First-principles data

TaSn2S6 (tantalum tin sulfide) (#12), sheet, 1 layer / BEEF-vdW (remark: doubtful: it includes the strain energy of another functional's geometry) / formation enthalpy: -0.6 eV/atom
PdNiGe (palladium nickel germanide) (#129), Mo at the Ni position (Mo_Ni), 1 in 8 / r2SCAN+rVV10 / substitutional energy: 2.4 eV
InGa2P3 (indium gallium phosphide) (#6), As at the P position (As_P) (site 6 of 6), 1 in 12 / HSE06 (remark: doubtful: it includes the strain energy of another functional's geometry) / substitutional energy: 0.1 eV
Lu2MoO6 (lutetium molybdenum oxide) (#121) / mBEEF (remark: doubtful: it includes the strain energy of another functional's geometry) / formation enthalpy: -3.1 eV/atom
Sc-Ir-Zn compound Sc4Ir2Zn (#12) / PBEsol / V/N: 19 A^3/atom
Sc-Pd-Sn compound ScPd6Sn2 (#189) / HSE12s / calculated band gap: 0.0 eV
CaMg2S3 (calcium magnesium sulfide) (#164), neutral Ca vacancy (V_Ca), 24-atom cell / TASK (remark: doubtful: the moment doesn't fit the electron count, so bands are partly filled on this k-mesh) / calculated maximum gap around the Fermi energy: 4.286 eV / calculated gap between the highest occupied and lowest unoccupied levels: 0.000 eV
Nb3AsP2 (#43), (100) surface plane, 7.1 Å film / r²SCAN (remark: doubtful: it includes the strain energy of another functional's geometry) / surface energy per unit area: 2.1 J m⁻²
Sb4AsTe7 (P-3m1), Ge substituting for As, 1 in 4 / LDA (remark: doubtful: it includes the strain energy of another functional's geometry) / substitutional energy: -0.5 eV
Ba-Ga-Sn compound Ba2Ga3Sn (#25), neutral Sn-on-Ga antisite defect (Sn_Ga) (next to 2 Ga and 1 Sn), 24-atom cell, from the pure elements / r²SCAN / E_f: -0.1 eV
Pr-Cu-Cd compound PrCu9Cd2 (#127), (100) surface plane, 8.3 Å film / PBEsol / surface energy per unit area: 1.5 J m⁻²
ReSTe (#119), Co at the Re position (Co_Re), 1 in 8 / r²SCAN / unit-cell edge length a: 7.182 Å / cell parameter along the c axis: 10.09 Å / average distance from the impurity site to the 3 nearest atoms: 2.269 Å / change in average atomic volume: -0.026 %